Simulation summary

crystal  symmetry  method  remark  enthalpy of formation [eV/atom]
rhombohedral GeBiSbS4  R3m, rhombohedral  TPSS  doubtful: it includes the strain energy of another functional's geometry  0.0
trigonal BAlAsSb  P3m1, trigonal  GGA-PBEsol  -  0.4
orthorhombic ThTiB4  Cmmm, orthorhombic  r2SCAN meta-GGA  -  -0.7
In7P3Sb4  Imm2  PET-OMat-S (machine-learned potential)  -  -0.1
rhombohedral ScInGa2O6  R3, rhombohedral  DFT-LDA  -  -2.5
orthorhombic Er2Fe3Ge5  Ibam, orthorhombic  GGA-PBE  -  -0.5
trigonal PbCdSe2  P3m1, trigonal  GGA-PBE  doubtful: it includes the strain energy of another functional's geometry  -0.5
rhombohedral AuSbSSe  R3m, rhombohedral  PET-MAD-S 1.6 (machine-learned potential)  doubtful: it includes the strain energy of another functional's geometry  0.1
orthorhombic MgPtTiO4  Imma, orthorhombic  optB88-vdW  doubtful: it includes the strain energy of another functional's geometry  -2.3
orthorhombic GeSi5  Imm2, orthorhombic  PET-OMAD-S (machine-learned potential)  -  0.0
orthorhombic TiTaMoAl9  Fmm2, orthorhombic  PET-OMat-S (machine-learned potential)  -  -0.3
tetragonal Mn3Co3GaGe  P4mm, tetragonal  GGA-PBEsol  -  -0.1